Formula, System, Theory, Remark, Result
α-cristobalite SiO2(101) with 4.9 Q³ silanols per nm², "bis(ethylbenzene)molybdenum adsorbed, 1.63 nm² cell", optB88-vdW//r²SCAN+rVV10, not checked against measurements, E_ads of the molecule (negative = bound) -1.21 eV
clean Mo(110) surface, "reaction MoF6 → MoF6* (between the inhibitors) at a full inhibitor layer of butanal (bound by butanal → C4H7O* + ½ H2; 5.9 per nm²), less one molecule per cell,, 1.54 nm² cell, gas at 10 Pa", transition-state theory on rev-vdW-DF2//r²SCAN+rVV10, "not checked against measurements; from a constrained structure, not a true saddle; other bonds change too; the adsorbed precursor is ionized, so this holds only at about one per cell; the top may be a constrained point on the way into the layer; with estimated vibrations", "log10 of the net rate per site in s⁻¹ at 250 °C, ignoring competing reactions 4.1; log10 of the net rate per site in s⁻¹ at 400 °C, ignoring competing reactions 2.2; log10 of the net rate per site in s⁻¹ at 550 °C, ignoring competing reactions -0.4"
"model native oxide of Mo: a-MoO3, 4.1 OH nm⁻²", "reaction Ru(EtCp)2 → C14H17Ru* + H* (by C-H scission; Ru(EtCp)2 = bis(ethylcyclopentadienyl)ruthenium) at a full inhibitor layer of bis(dimethylamino)dimethylsilane (bound by SiMe2(NMe2)2 + H* → SiC4H12N* + C2H7N; 2.0 per nm²), less one molecule per cell,, 1.46 nm² cell", rev-vdW-DF2//r²SCAN+rVV10, "not checked against measurements; from a constrained structure, not a true saddle; one patch of a glass that a learned potential made; the adsorbed precursor is ionized, so this holds only at about one per cell", activation barrier from the adsorbed state 1.39 eV
clean Cu(111) surface, "reaction [CH3S]* + Ru(tmm)(CO)3 → [CH3S]Ru(tmm)(CO)2* + CO (Ru(tmm)(CO)3 = tricarbonyl(trimethylenemethane)ruthenium) at a full inhibitor layer of methanethiol (bound by MeSH → CH3S* + ½ H2; 6.1 per nm²), less one molecule per cell,, 1.48 nm² cell, gas at 10 Pa", transition-state theory on rev-vdW-DF2//r²SCAN+rVV10, not checked against measurements; the separated products may be too high; with estimated vibrations, log10 of the desorption rate constant of the gaseous product in s⁻¹ at 250 °C 7.2
clean (001) surface of C54-type TiSi2, "reaction HfCp(OMe)3 → Hf(C5H5)(OMe)2* + OMe* (HfCp(OMe)3 = (cyclopentadienyl)trimethoxohafnium), 1.57 nm² cell", rev-vdW-DF2//r²SCAN+rVV10, r2SCAN+rVV10 missed its lab check on barriers; other bonds change too; the slab has a lower form, activation barrier from the adsorbed state 0.43 eV; apparent barrier (transition state vs. separated reactants) -2.84 eV
bare TiN(100), "reaction [CH2O3S]H* + RuO4 → [CH2O3S]ORuO2(OH)* at a full inhibitor layer of methanesulfonic acid (bound by MeSO3H → CH3SO3* + ½ H2; 5.6 per nm²), 1.78 nm² cell", r²SCAN+rVV10, an unconfirmed saddle; its electronic state is in doubt, transition-state H–O distance (reacting atoms) 1.06 angstrom; transition-state C–O distance (reacting atoms) 2.20 angstrom; transition-state C–H distance (reacting atoms) 1.62 angstrom
clean W(110) surface, "reaction Hf(MeCp)2Me(OMe) → Hf(MeCp)2(OMe)* + Me* (Hf(MeCp)2Me(OMe) = methoxo(methyl)bis(methylcyclopentadienyl)hafnium) at a full inhibitor layer of aniline (bound by aniline → C6H6N* + ½ H2; 2.7 per nm²), 1.48 nm² cell", r²SCAN+rVV10, "not checked against measurements; a product has no bond to the surface, and might desorb", reaction energy from the separated reactants to the adsorbed products 2.19 eV
"amorphous Si3N4 with 4.3 NH2 and 4.3 NH per nm², carrying the product of N-H* + Ru(dmpd)2 → N-Ru(dmpd)* + Hdmpd", "H2 adsorbed, 1.16 nm² cell, gas at 10 Pa", transition-state theory on r²SCAN+rVV10, not checked against measurements; one patch of a glass that a learned potential made; the precursor's own reaction is doubtful; the slab has a lower form, "log10 of the equilibrium fractional coverage of the molecular (non-dissociated) precursor state at 250 °C, ignoring its reactions -9.7"
amorphous Al2O3 with 7.2 OH per 100 Å² of surface, "reaction C8H11O2Si* + H2 → C8H12O2Si + H* at a full inhibitor layer of trimethoxy(phenyl)silane (bound by SiPh(OMe)3 + H* → SiC8H11O2* + CH4O; 1.8 per nm²), 1.11 nm² cell, gas at 10 Pa", transition-state theory on rev-vdW-DF2//r²SCAN+rVV10, r2SCAN+rVV10 missed its lab check on layers' densities and losses; a higher saddle may lie on the way; one patch of a glass that a learned potential made; the slab has a lower form, "log10 of the net rate per site in s⁻¹ at 150 °C, ignoring competing reactions -21.2; log10 of the net rate per site in s⁻¹ at 250 °C, ignoring competing reactions -16.8; log10 of the net rate per site in s⁻¹ at 350 °C, ignoring competing reactions -13.8; log10 of the net rate per site in s⁻¹ at 450 °C, ignoring competing reactions -11.6"
amorphous HfO2 with 6.7 OH per nm², "reaction Hf(NMe2)4 → HfC8H24N4(H)* (in which the surface's O-H bond parts, with what it took from the surface in brackets; Hf(NMe2)4 = tetrakis(dimethylamido)hafnium) at a full inhibitor layer of 1,2-ethanedithiol (bound by ethanedithiol + OH* → C2H5S2* + H2O; 3.3 per nm²), less one molecule per cell,, 1.19 nm² cell, gas at 10 Pa", transition-state theory on optB88-vdW//r²SCAN+rVV10, "not checked against measurements; from a constrained structure, not a true saddle; one patch of a glass that a learned potential made; the product can fall back, so it assumes a further step that takes 1 s; with estimated vibrations", "log10 of the net rate per site in s⁻¹ at 150 °C, ignoring competing reactions 1.3; log10 of the net rate per site in s⁻¹ at 250 °C, ignoring competing reactions -3.0; log10 of the net rate per site in s⁻¹ at 350 °C, ignoring competing reactions -5.8"
"Cu2O(100) with 5.6 bridging OH per nm² (a model of copper's native oxide), carrying the product of Mo(cht)(CO)3 → Mo(cht)(CO)2* + CO", "reaction Mo(cht)(CO)2* + H2 → MoH(CO)2(cht·H)*, 1.43 nm² cell, gas at 10 Pa", transition-state theory on HSE06-D3(BJ)//r²SCAN+rVV10, not checked against measurements; the reference surface relaxed to a lower form; with estimated vibrations, "log10 k_fwd (k_fwd in s⁻¹, adsorbed reactant) at 250 °C 1.0"
clean Ru(0001) surface, "reaction Cu(dmap)2 → C10H23CuN2O2* + H* (by C-H scission; Cu(dmap)2 = bis(1-dimethylamino-2-propoxo)copper), 1.57 nm² cell", RPBE//r²SCAN+rVV10, r2SCAN+rVV10 missed its lab check on barriers; other bonds change too, apparent barrier (transition state vs. separated reactants) -0.04 eV